Relaxed structures from a DFT study of Mo(CO)6 adsorbed on Si-terminated tetragonal MoSi2(112) precovered with 8.5 CO per nm²

They can include metastable forms and reference structures, such as a clean host or a free molecule. Learned potentials proposed many of the starting structures, and made any amorphous part.

A slab (C14Mo32O14Si80), relaxed in rev-vdW-DF2 with the first 64 atoms held:
140
Lattice="12.8556 0 0 -0.0108 12.8556 0 0 0 25" pbc="T T F"
Si 0.033 0.033 6
Si 6.461 0.033 6
Si 3.244 3.247 6
Si 9.672 3.247 6
Si 0.028 6.461 6
Si 6.456 6.461 6
Si 3.239 9.675 6
Si 9.667 9.675 6
Si 4.03 0.817 6.673
Si 10.458 0.817 6.673
Si 0.814 4.031 6.673
Si 7.242 4.031 6.673
Si 4.025 7.245 6.673
Si 10.453 7.245 6.673
Si 0.808 10.459 6.673
Si 7.236 10.459 6.673
Mo 1.63 1.631 7.321
Mo 8.058 1.631 7.321
Mo 4.841 4.845 7.321
Mo 11.269 4.845 7.321
Mo 1.624 8.059 7.321
Mo 8.052 8.059 7.321
Mo 4.836 11.273 7.321
Mo 11.263 11.273 7.321
Si 5.657 2.445 7.968
Si 12.085 2.445 7.968
Si 2.44 5.659 7.968
Si 8.868 5.659 7.968
Si 5.652 8.873 7.968
Si 12.079 8.873 7.968
Si 2.435 12.087 7.968
Si 8.863 12.087 7.968
Si 0.015 0.015 8.641
Si 6.443 0.015 8.641
Si 3.226 3.229 8.641
Si 9.654 3.229 8.641
Si 0.01 6.443 8.641
Si 6.438 6.443 8.641
Si 3.221 9.657 8.641
Si 9.649 9.657 8.641
Mo 4.042 0.829 9.289
Mo 10.47 0.829 9.289
Mo 0.826 4.043 9.289
Mo 7.253 4.043 9.289
Mo 4.037 7.257 9.289
Mo 10.465 7.257 9.289
Mo 0.82 10.471 9.289
Mo 7.248 10.471 9.289
Si 1.642 1.643 9.937
Si 8.069 1.643 9.937
Si 4.853 4.857 9.937
Si 11.281 4.857 9.937
Si 1.636 8.071 9.937
Si 8.064 8.071 9.937
Si 4.847 11.285 9.937
Si 11.275 11.285 9.937
Si 5.639 2.427 10.609
Si 12.066 2.427 10.609
Si 2.422 5.641 10.609
Si 8.85 5.641 10.609
Si 5.633 8.855 10.609
Si 12.061 8.855 10.609
Si 2.417 12.069 10.609
Si 8.845 12.069 10.609
Mo 0.021 0.041 11.287
Mo 6.457 0.038 11.32
Mo 3.244 3.241 11.29
Mo 9.673 3.244 11.296
Mo 0.028 6.464 11.283
Mo 6.443 6.453 11.297
Mo 3.241 9.658 11.295
Mo 9.64 9.652 11.267
Si 0.828 4.041 11.932
Si 7.254 4.042 11.859
Si 4.027 7.281 11.859
Si 0.782 10.454 11.942
Si 4.026 0.819 12.02
Si 10.493 0.835 11.979
Si 10.438 7.261 11.993
Si 7.24 10.466 12.002
Si 1.667 1.595 12.636
Si 8.012 1.63 12.563
Si 4.834 4.83 12.568
Si 1.578 8.041 12.645
Si 8.047 8.003 12.616
Si 11.223 11.323 12.599
Si 11.285 4.867 12.672
Si 4.82 11.275 12.669
Mo 8.848 12.086 13.104
Mo 12.095 2.469 13.248
Mo 2.439 5.618 13.208
Mo 8.842 5.559 13.226
Mo 11.981 8.916 13.208
Mo 2.341 11.981 13.188
Mo 5.654 2.445 13.262
Mo 5.547 8.82 13.381
Si 0.075 0.135 13.844
Si 9.681 3.209 13.832
Si 3.305 3.264 13.836
Si 12.639 6.571 13.848
Si 9.659 9.8 13.79
Si 6.348 0.004 13.88
Si 3.204 9.689 13.873
Si 6.714 6.516 14.281
Si 7.09 4.099 14.431
Si 4.332 6.749 14.358
Si 0.712 4.092 14.587
Si 0.734 10.412 14.575
Si 9.109 1.021 14.747
C 9.717 5.905 15.013
Si 7.629 9.196 14.954
C 2.978 12.287 15.092
C 5.213 2.08 15.194
C 11.879 2.216 15.242
C 11.596 8.729 15.175
C 1.986 9.153 15.158
C 1.973 2.819 15.332
C 5.203 9.447 15.251
Si 7.762 11.561 15.307
Si 1.591 6.533 15.394
C 12.387 11.711 15.36
C 7.357 7.488 15.908
O 1.829 8.12 15.991
O 10.159 6.002 16.079
C 4.489 6.401 16.207
O 3.335 12.387 16.186
O 5.05 1.956 16.34
O 2.133 2.209 16.341
C 7.464 3.948 16.254
C 0.546 5.179 16.299
O 11.426 8.65 16.326
O 11.674 11.89 16.301
C 8.139 0.362 16.402
O 11.78 2.091 16.394
O 4.99 9.749 16.363
O 7.426 7.16 17.057
O 4.642 5.976 17.265
O 7.619 3.852 17.387
O 0.077 4.928 17.362
O 8.052 0.69 17.536

A slab (C14Mo32O14Si80), relaxed in rev-vdW-DF2 with the first 64 atoms held:
140
Lattice="12.8556 0 0 -0.0108 12.8556 0 0 0 25" pbc="T T F"
Si 0.033 0.033 6
Si 6.461 0.033 6
Si 3.244 3.247 6
Si 9.672 3.247 6
Si 0.028 6.461 6
Si 6.456 6.461 6
Si 3.239 9.675 6
Si 9.667 9.675 6
Si 4.03 0.817 6.673
Si 10.458 0.817 6.673
Si 0.814 4.031 6.673
Si 7.242 4.031 6.673
Si 4.025 7.245 6.673
Si 10.453 7.245 6.673
Si 0.808 10.459 6.673
Si 7.236 10.459 6.673
Mo 1.63 1.631 7.321
Mo 8.058 1.631 7.321
Mo 4.841 4.845 7.321
Mo 11.269 4.845 7.321
Mo 1.624 8.059 7.321
Mo 8.052 8.059 7.321
Mo 4.836 11.273 7.321
Mo 11.263 11.273 7.321
Si 5.657 2.445 7.968
Si 12.085 2.445 7.968
Si 2.44 5.659 7.968
Si 8.868 5.659 7.968
Si 5.652 8.873 7.968
Si 12.079 8.873 7.968
Si 2.435 12.087 7.968
Si 8.863 12.087 7.968
Si 0.015 0.015 8.641
Si 6.443 0.015 8.641
Si 3.226 3.229 8.641
Si 9.654 3.229 8.641
Si 0.01 6.443 8.641
Si 6.438 6.443 8.641
Si 3.221 9.657 8.641
Si 9.649 9.657 8.641
Mo 4.042 0.829 9.289
Mo 10.47 0.829 9.289
Mo 0.826 4.043 9.289
Mo 7.253 4.043 9.289
Mo 4.037 7.257 9.289
Mo 10.465 7.257 9.289
Mo 0.82 10.471 9.289
Mo 7.248 10.471 9.289
Si 1.642 1.643 9.937
Si 8.069 1.643 9.937
Si 4.853 4.857 9.937
Si 11.281 4.857 9.937
Si 1.636 8.071 9.937
Si 8.064 8.071 9.937
Si 4.847 11.285 9.937
Si 11.275 11.285 9.937
Si 5.639 2.427 10.609
Si 12.066 2.427 10.609
Si 2.422 5.641 10.609
Si 8.85 5.641 10.609
Si 5.633 8.855 10.609
Si 12.061 8.855 10.609
Si 2.417 12.069 10.609
Si 8.845 12.069 10.609
Mo 0.04 0.037 11.338
Mo 6.41 0.022 11.327
Mo 3.24 3.25 11.273
Mo 9.667 3.215 11.301
Mo 0.038 6.46 11.293
Mo 6.434 6.464 11.314
Mo 3.243 9.652 11.316
Mo 9.659 9.66 11.312
Si 10.457 0.809 11.834
Si 3.965 0.892 11.82
Si 7.24 4.035 11.835
Si 0.787 4.063 11.902
Si 4.028 7.234 11.912
Si 0.822 10.49 11.922
Si 7.273 10.453 11.921
Si 10.476 7.245 12.001
Si 4.873 11.099 12.491
Si 7.99 1.534 12.646
Si 4.823 4.863 12.624
Si 8.092 8.008 12.631
Si 11.27 11.295 12.636
Si 1.662 1.624 12.709
Si 1.622 8.025 12.663
Si 11.273 4.858 12.763
Mo 2.42 5.625 13.176
Mo 8.81 5.562 13.221
Mo 12.082 8.887 13.228
Mo 8.828 12.024 13.169
Mo 5.615 2.503 13.291
Mo 2.51 12.097 13.262
Mo 12.024 2.406 13.377
Mo 5.622 8.819 13.35
Si 5.082 0.107 13.84
Si 9.613 3.068 13.796
Si 3.331 3.31 13.8
Si 6.566 6.455 13.864
Si 12.683 6.483 13.904
Si 3.277 9.691 13.895
Si 9.812 9.744 13.882
Si 12.838 12.843 13.966
Si 10.468 0.542 14.441
Si 7.432 3.778 14.41
Si 1.161 3.601 14.468
Si 1.013 10.193 14.457
Si 7.244 10.45 14.505
Si 3.789 7.168 14.611
Si 7.228 0.02 14.922
C 9.569 5.995 15.049
C 2.594 0.029 15.103
C 11.772 8.608 15.193
C 5.242 2.366 15.262
C 11.728 3.044 15.251
C 5.2 6.017 15.287
C 5.716 8.773 15.369
C 8.556 9.336 15.381
Si 1.485 6.178 15.522
C 0.152 11.463 15.605
O 9.961 6.151 16.125
O 2.609 0.489 16.172
C 7.804 3.631 16.239
O 5.407 5.324 16.249
C 2.668 7.627 16.186
C 10.29 0.668 16.272
O 11.475 3.377 16.343
C 1.288 4.407 16.305
O 11.676 8.521 16.35
C 6.88 11.695 16.346
O 5.067 2.27 16.411
O 5.747 8.711 16.531
O 8.735 8.834 16.451
O 12.626 11.698 16.702
O 2.768 8.28 17.178
O 10.107 0.625 17.409
O 8.075 3.63 17.353
O 1.44 3.929 17.385
O 6.621 11.355 17.434

A slab (C14Mo32O14Si80), relaxed in rev-vdW-DF2 with the first 64 atoms held:
140
Lattice="12.8556 0 0 -0.0108 12.8556 0 0 0 25" pbc="T T F"
Si 0.033 0.033 6
Si 6.461 0.033 6
Si 3.244 3.247 6
Si 9.672 3.247 6
Si 0.028 6.461 6
Si 6.456 6.461 6
Si 3.239 9.675 6
Si 9.667 9.675 6
Si 4.03 0.817 6.673
Si 10.458 0.817 6.673
Si 0.814 4.031 6.673
Si 7.242 4.031 6.673
Si 4.025 7.245 6.673
Si 10.453 7.245 6.673
Si 0.808 10.459 6.673
Si 7.236 10.459 6.673
Mo 1.63 1.631 7.321
Mo 8.058 1.631 7.321
Mo 4.841 4.845 7.321
Mo 11.269 4.845 7.321
Mo 1.624 8.059 7.321
Mo 8.052 8.059 7.321
Mo 4.836 11.273 7.321
Mo 11.263 11.273 7.321
Si 5.657 2.445 7.968
Si 12.085 2.445 7.968
Si 2.44 5.659 7.968
Si 8.868 5.659 7.968
Si 5.652 8.873 7.968
Si 12.079 8.873 7.968
Si 2.435 12.087 7.968
Si 8.863 12.087 7.968
Si 0.015 0.015 8.641
Si 6.443 0.015 8.641
Si 3.226 3.229 8.641
Si 9.654 3.229 8.641
Si 0.01 6.443 8.641
Si 6.438 6.443 8.641
Si 3.221 9.657 8.641
Si 9.649 9.657 8.641
Mo 4.042 0.829 9.289
Mo 10.47 0.829 9.289
Mo 0.826 4.043 9.289
Mo 7.253 4.043 9.289
Mo 4.037 7.257 9.289
Mo 10.465 7.257 9.289
Mo 0.82 10.471 9.289
Mo 7.248 10.471 9.289
Si 1.642 1.643 9.937
Si 8.069 1.643 9.937
Si 4.853 4.857 9.937
Si 11.281 4.857 9.937
Si 1.636 8.071 9.937
Si 8.064 8.071 9.937
Si 4.847 11.285 9.937
Si 11.275 11.285 9.937
Si 5.639 2.427 10.609
Si 12.066 2.427 10.609
Si 2.422 5.641 10.609
Si 8.85 5.641 10.609
Si 5.633 8.855 10.609
Si 12.061 8.855 10.609
Si 2.417 12.069 10.609
Si 8.845 12.069 10.609
Mo 0.025 0.034 11.328
Mo 6.418 0.022 11.346
Mo 3.239 3.238 11.275
Mo 9.668 3.218 11.31
Mo 0.029 6.474 11.319
Mo 6.448 6.456 11.317
Mo 3.236 9.668 11.307
Mo 9.678 9.676 11.275
Si 3.942 0.893 11.802
Si 7.26 4.012 11.829
Si 4.018 7.24 11.842
Si 10.447 0.808 11.925
Si 0.803 4.059 11.929
Si 0.822 10.47 11.93
Si 7.279 10.483 11.889
Si 10.484 7.245 11.974
Si 4.902 11.079 12.474
Si 4.811 4.849 12.626
Si 7.997 1.544 12.732
Si 1.63 1.643 12.68
Si 1.625 8.017 12.677
Si 8.083 7.995 12.663
Si 11.257 11.278 12.653
Si 11.276 4.891 12.759
Mo 2.441 5.634 13.134
Mo 8.821 5.614 13.222
Mo 8.853 11.976 13.242
Mo 12.038 2.44 13.322
Mo 5.599 2.484 13.292
Mo 12.076 8.915 13.287
Mo 2.413 12.059 13.287
Mo 5.582 8.812 13.406
Si 4.986 0.104 13.818
Si 9.536 3.301 13.825
Si 9.725 9.516 13.762
Si 12.84 0.143 13.881
Si 3.287 3.27 13.86
Si 6.462 6.422 13.922
Si 12.808 6.506 13.934
Si 3.19 9.668 13.852
Si 7.091 4.126 14.413
Si 10.04 1.089 14.477
Si 1.113 3.798 14.484
Si 4.097 6.861 14.479
Si 7.536 9.983 14.475
Si 0.73 10.437 14.63
Si 6.963 12.274 14.869
C 9.411 6.274 15.024
C 9.675 12.177 15.2
C 2.592 12.767 15.168
C 5.476 2.184 15.26
C 11.882 2.819 15.308
C 11.804 8.645 15.265
C 5.156 9.435 15.258
C 1.993 9.292 15.474
C 12.745 11.846 15.594
Si 1.331 5.779 15.688
O 9.666 6.582 16.112
C 7.446 4.149 16.22
C 4.615 6.719 16.24
O 9.82 11.564 16.23
O 2.681 0.321 16.252
C 7.941 9.514 16.274
O 5.405 2.045 16.419
O 11.703 3 16.445
O 11.694 8.565 16.419
O 4.967 9.79 16.362
O 2.212 8.652 16.459
C 7.105 12.317 16.691
O 12.555 12.267 16.691
C 3.134 3.845 17.091
O 7.703 4.229 17.341
O 4.929 6.694 17.351
O 8.037 9.164 17.361
O 7.02 12.377 17.84
O 2.874 3.369 18.089

A slab (C14Mo32O14Si80), relaxed in rev-vdW-DF2 with the first 64 atoms held:
140
Lattice="12.8556 0 0 -0.0108 12.8556 0 0 0 25" pbc="T T F"
Si 0.033 0.033 6
Si 6.461 0.033 6
Si 3.244 3.247 6
Si 9.672 3.247 6
Si 0.028 6.461 6
Si 6.456 6.461 6
Si 3.239 9.675 6
Si 9.667 9.675 6
Si 4.03 0.817 6.673
Si 10.458 0.817 6.673
Si 0.814 4.031 6.673
Si 7.242 4.031 6.673
Si 4.025 7.245 6.673
Si 10.453 7.245 6.673
Si 0.808 10.459 6.673
Si 7.236 10.459 6.673
Mo 1.63 1.631 7.321
Mo 8.058 1.631 7.321
Mo 4.841 4.845 7.321
Mo 11.269 4.845 7.321
Mo 1.624 8.059 7.321
Mo 8.052 8.059 7.321
Mo 4.836 11.273 7.321
Mo 11.263 11.273 7.321
Si 5.657 2.445 7.968
Si 12.085 2.445 7.968
Si 2.44 5.659 7.968
Si 8.868 5.659 7.968
Si 5.652 8.873 7.968
Si 12.079 8.873 7.968
Si 2.435 12.087 7.968
Si 8.863 12.087 7.968
Si 0.015 0.015 8.641
Si 6.443 0.015 8.641
Si 3.226 3.229 8.641
Si 9.654 3.229 8.641
Si 0.01 6.443 8.641
Si 6.438 6.443 8.641
Si 3.221 9.657 8.641
Si 9.649 9.657 8.641
Mo 4.042 0.829 9.289
Mo 10.47 0.829 9.289
Mo 0.826 4.043 9.289
Mo 7.253 4.043 9.289
Mo 4.037 7.257 9.289
Mo 10.465 7.257 9.289
Mo 0.82 10.471 9.289
Mo 7.248 10.471 9.289
Si 1.642 1.643 9.937
Si 8.069 1.643 9.937
Si 4.853 4.857 9.937
Si 11.281 4.857 9.937
Si 1.636 8.071 9.937
Si 8.064 8.071 9.937
Si 4.847 11.285 9.937
Si 11.275 11.285 9.937
Si 5.639 2.427 10.609
Si 12.066 2.427 10.609
Si 2.422 5.641 10.609
Si 8.85 5.641 10.609
Si 5.633 8.855 10.609
Si 12.061 8.855 10.609
Si 2.417 12.069 10.609
Si 8.845 12.069 10.609
Mo 0.02 0.029 11.29
Mo 6.459 0.038 11.301
Mo 3.248 3.246 11.306
Mo 9.678 3.241 11.267
Mo 0.028 6.465 11.29
Mo 6.452 6.468 11.322
Mo 3.254 9.658 11.304
Mo 9.641 9.672 11.273
Si 0.823 4.034 11.932
Si 7.271 4.017 11.861
Si 4.014 7.29 11.863
Si 0.79 10.455 11.93
Si 7.23 10.462 11.888
Si 4.022 0.842 12.004
Si 10.482 0.819 12.004
Si 10.453 7.237 11.977
Si 8.093 1.573 12.531
Si 4.836 4.834 12.58
Si 8.099 8.009 12.572
Si 4.795 11.318 12.627
Si 11.242 11.305 12.628
Si 1.648 1.581 12.659
Si 11.284 4.855 12.665
Si 1.58 8.052 12.669
Mo 12.064 2.459 13.245
Mo 8.842 5.516 13.229
Mo 2.434 5.624 13.224
Mo 11.976 8.921 13.223
Mo 2.352 11.985 13.184
Mo 8.818 11.975 13.224
Mo 5.672 2.468 13.297
Mo 5.56 8.902 13.486
Si 9.667 3.128 13.788
Si 3.245 3.281 13.849
Si 12.628 6.568 13.85
Si 9.608 9.602 13.79
Si 0.048 0.123 13.869
Si 6.39 0.068 13.872
Si 3.208 9.712 13.904
Si 6.615 6.516 13.958
Si 4.303 6.72 14.41
Si 7.141 4.087 14.511
Si 7.083 10.687 14.537
Si 0.64 4.089 14.6
Si 0.754 10.349 14.556
Si 7.981 1.785 15.007
C 9.717 5.742 15.036
Si 7.879 8.369 15.093
C 9.639 12.126 15.063
C 3.054 12.262 15.065
C 11.67 2.145 15.199
C 4.948 2.212 15.162
C 11.628 8.728 15.197
C 2.027 9.147 15.176
C 1.869 2.786 15.338
Si 1.554 6.527 15.41
C 5.053 9.292 15.368
C 0.036 11.785 15.589
O 1.849 8.096 16.001
O 10.149 5.796 16.112
O 3.456 12.34 16.147
O 10.039 12.132 16.153
O 11.474 1.999 16.335
O 1.999 2.133 16.32
O 4.754 2.098 16.307
C 6.986 4.377 16.325
C 0.528 5.165 16.318
C 4.559 6.578 16.261
O 11.454 8.624 16.345
C 6.946 11.331 16.307
O 4.874 9.498 16.51
O 0.014 12.178 16.709
O 0.085 4.901 17.39
O 4.741 6.528 17.395
O 7.069 11.679 17.393
O 7.007 4.479 17.474

A slab (C14Mo32O14Si80), relaxed in rev-vdW-DF2 with the first 64 atoms held:
140
Lattice="12.8556 0 0 -0.0108 12.8556 0 0 0 25" pbc="T T F"
Si 0.033 0.033 6
Si 6.461 0.033 6
Si 3.244 3.247 6
Si 9.672 3.247 6
Si 0.028 6.461 6
Si 6.456 6.461 6
Si 3.239 9.675 6
Si 9.667 9.675 6
Si 4.03 0.817 6.673
Si 10.458 0.817 6.673
Si 0.814 4.031 6.673
Si 7.242 4.031 6.673
Si 4.025 7.245 6.673
Si 10.453 7.245 6.673
Si 0.808 10.459 6.673
Si 7.236 10.459 6.673
Mo 1.63 1.631 7.321
Mo 8.058 1.631 7.321
Mo 4.841 4.845 7.321
Mo 11.269 4.845 7.321
Mo 1.624 8.059 7.321
Mo 8.052 8.059 7.321
Mo 4.836 11.273 7.321
Mo 11.263 11.273 7.321
Si 5.657 2.445 7.968
Si 12.085 2.445 7.968
Si 2.44 5.659 7.968
Si 8.868 5.659 7.968
Si 5.652 8.873 7.968
Si 12.079 8.873 7.968
Si 2.435 12.087 7.968
Si 8.863 12.087 7.968
Si 0.015 0.015 8.641
Si 6.443 0.015 8.641
Si 3.226 3.229 8.641
Si 9.654 3.229 8.641
Si 0.01 6.443 8.641
Si 6.438 6.443 8.641
Si 3.221 9.657 8.641
Si 9.649 9.657 8.641
Mo 4.042 0.829 9.289
Mo 10.47 0.829 9.289
Mo 0.826 4.043 9.289
Mo 7.253 4.043 9.289
Mo 4.037 7.257 9.289
Mo 10.465 7.257 9.289
Mo 0.82 10.471 9.289
Mo 7.248 10.471 9.289
Si 1.642 1.643 9.937
Si 8.069 1.643 9.937
Si 4.853 4.857 9.937
Si 11.281 4.857 9.937
Si 1.636 8.071 9.937
Si 8.064 8.071 9.937
Si 4.847 11.285 9.937
Si 11.275 11.285 9.937
Si 5.639 2.427 10.609
Si 12.066 2.427 10.609
Si 2.422 5.641 10.609
Si 8.85 5.641 10.609
Si 5.633 8.855 10.609
Si 12.061 8.855 10.609
Si 2.417 12.069 10.609
Si 8.845 12.069 10.609
Mo 0.012 0.044 11.301
Mo 6.455 0.04 11.312
Mo 3.244 3.242 11.295
Mo 9.677 3.24 11.306
Mo 0.021 6.458 11.284
Mo 6.444 6.457 11.296
Mo 9.649 9.649 11.263
Mo 3.242 9.657 11.29
Si 10.479 0.814 11.918
Si 0.812 4.029 11.94
Si 7.254 4.037 11.86
Si 4.02 7.284 11.885
Si 0.782 10.45 11.945
Si 4.031 0.825 12.026
Si 10.457 7.258 11.999
Si 7.234 10.474 11.986
Si 1.655 1.603 12.639
Si 8.014 1.623 12.645
Si 4.828 4.834 12.571
Si 1.597 8.029 12.645
Si 8.06 8.015 12.593
Si 11.23 11.305 12.608
Si 11.282 4.865 12.695
Si 4.838 11.305 12.684
Mo 8.862 12.068 13.084
Mo 2.405 5.619 13.184
Mo 8.839 5.582 13.211
Mo 12.004 8.901 13.221
Mo 2.342 11.982 13.189
Mo 12.052 2.433 13.31
Mo 5.652 2.454 13.274
Mo 5.568 8.838 13.355
Si 3.299 3.257 13.837
Si 9.637 3.273 13.836
Si 3.225 9.697 13.815
Si 9.665 9.771 13.779
Si 6.375 0.028 13.89
Si 0.094 0.127 13.858
Si 12.778 6.518 13.876
Si 6.822 6.646 14.328
Si 4.427 6.664 14.344
Si 7.015 4.208 14.415
Si 9.607 0.995 14.593
Si 0.706 4.14 14.575
Si 0.731 10.412 14.588
Si 7.596 9.409 14.935
C 9.677 5.996 15.002
C 1.954 9.059 15.037
C 2.961 12.306 15.097
C 5.278 2.054 15.216
C 11.613 8.708 15.19
C 5.16 9.421 15.225
C 11.955 2.322 15.333
C 1.977 2.881 15.359
C 12.382 11.715 15.354
Si 7.839 11.772 15.38
Si 1.984 6.391 15.551
O 1.92 8.084 15.92
C 7.348 7.707 15.966
O 10.07 6.143 16.08
C 0.471 5.322 16.218
C 3.843 6.028 16.174
O 3.3 12.42 16.194
C 7.393 4.092 16.264
O 11.46 8.651 16.342
O 4.91 9.701 16.335
O 11.628 11.907 16.265
C 8.729 0.534 16.356
O 5.141 1.904 16.36
O 2.163 2.313 16.385
O 11.925 2.26 16.494
O 4.406 5.275 16.912
O 7.283 7.449 17.126
O 12.687 5.218 17.216
O 7.558 4.019 17.392
O 8.831 0.859 17.485

A slab (C14Mo32O14Si80), relaxed in rev-vdW-DF2 with the first 64 atoms held:
140
Lattice="12.8556 0 0 -0.0108 12.8556 0 0 0 25" pbc="T T F"
Si 0.033 0.033 6
Si 6.461 0.033 6
Si 3.244 3.247 6
Si 9.672 3.247 6
Si 0.028 6.461 6
Si 6.456 6.461 6
Si 3.239 9.675 6
Si 9.667 9.675 6
Si 4.03 0.817 6.673
Si 10.458 0.817 6.673
Si 0.814 4.031 6.673
Si 7.242 4.031 6.673
Si 4.025 7.245 6.673
Si 10.453 7.245 6.673
Si 0.808 10.459 6.673
Si 7.236 10.459 6.673
Mo 1.63 1.631 7.321
Mo 8.058 1.631 7.321
Mo 4.841 4.845 7.321
Mo 11.269 4.845 7.321
Mo 1.624 8.059 7.321
Mo 8.052 8.059 7.321
Mo 4.836 11.273 7.321
Mo 11.263 11.273 7.321
Si 5.657 2.445 7.968
Si 12.085 2.445 7.968
Si 2.44 5.659 7.968
Si 8.868 5.659 7.968
Si 5.652 8.873 7.968
Si 12.079 8.873 7.968
Si 2.435 12.087 7.968
Si 8.863 12.087 7.968
Si 0.015 0.015 8.641
Si 6.443 0.015 8.641
Si 3.226 3.229 8.641
Si 9.654 3.229 8.641
Si 0.01 6.443 8.641
Si 6.438 6.443 8.641
Si 3.221 9.657 8.641
Si 9.649 9.657 8.641
Mo 4.042 0.829 9.289
Mo 10.47 0.829 9.289
Mo 0.826 4.043 9.289
Mo 7.253 4.043 9.289
Mo 4.037 7.257 9.289
Mo 10.465 7.257 9.289
Mo 0.82 10.471 9.289
Mo 7.248 10.471 9.289
Si 1.642 1.643 9.937
Si 8.069 1.643 9.937
Si 4.853 4.857 9.937
Si 11.281 4.857 9.937
Si 1.636 8.071 9.937
Si 8.064 8.071 9.937
Si 4.847 11.285 9.937
Si 11.275 11.285 9.937
Si 5.639 2.427 10.609
Si 12.066 2.427 10.609
Si 2.422 5.641 10.609
Si 8.85 5.641 10.609
Si 5.633 8.855 10.609
Si 12.061 8.855 10.609
Si 2.417 12.069 10.609
Si 8.845 12.069 10.609
Mo 0.035 0.039 11.339
Mo 6.415 0.019 11.34
Mo 3.25 3.242 11.276
Mo 9.666 3.226 11.287
Mo 6.46 6.457 11.347
Mo 12.838 6.455 11.343
Mo 3.232 9.644 11.316
Mo 9.672 9.67 11.268
Si 10.434 0.808 11.833
Si 3.963 0.885 11.806
Si 10.392 7.313 11.811
Si 7.279 4.017 11.851
Si 0.836 4.057 11.9
Si 4.032 7.223 11.914
Si 0.823 10.481 11.896
Si 7.267 10.472 11.887
Si 11.296 4.665 12.498
Si 4.883 11.077 12.489
Si 7.977 1.53 12.733
Si 1.666 1.605 12.739
Si 4.819 4.851 12.664
Si 1.57 7.988 12.684
Si 8.096 8.035 12.746
Si 11.261 11.302 12.698
Mo 2.445 5.6 13.15
Mo 8.856 12.022 13.155
Mo 5.615 2.493 13.282
Mo 8.941 5.644 13.294
Mo 12.034 8.934 13.278
Mo 2.514 12.052 13.283
Mo 12.069 2.414 13.401
Mo 5.648 8.826 13.384
Si 5.043 0.108 13.834
Si 3.313 3.235 13.808
Si 9.721 9.65 13.798
Si 9.485 3.107 13.851
Si 11.465 6.546 13.854
Si 3.191 9.604 13.883
Si 12.819 0.008 13.984
Si 6.386 6.416 13.954
Si 10.391 0.652 14.432
Si 7.154 4.124 14.425
Si 1.118 3.699 14.487
Si 7.509 10.159 14.469
Si 0.931 10.287 14.471
Si 3.649 7.236 14.579
Si 0.699 6.041 14.866
Si 7.103 12.495 14.866
C 9.028 6.421 15.127
C 2.633 12.837 15.109
C 11.67 3.145 15.206
C 5.378 2.293 15.26
C 11.835 8.746 15.267
C 5.322 9.313 15.297
C 4.956 6.418 15.698
C 0.141 11.551 15.652
C 7.782 3.777 16.139
O 2.689 0.426 16.189
O 9.043 6.843 16.217
C 8.048 9.692 16.233
C 10.278 0.729 16.265
C 1.508 3.214 16.281
O 11.398 3.53 16.284
O 5.237 2.199 16.418
O 11.707 8.658 16.424
O 5.121 9.59 16.421
C 0.838 5.964 16.671
C 7.123 12.333 16.668
O 5.284 6.038 16.765
O 12.668 11.818 16.762
O 8.129 3.719 17.237
O 8.384 9.571 17.324
O 10.134 0.724 17.41
O 1.702 3.048 17.399
O 0.86 5.989 17.829
O 7.126 12.348 17.827
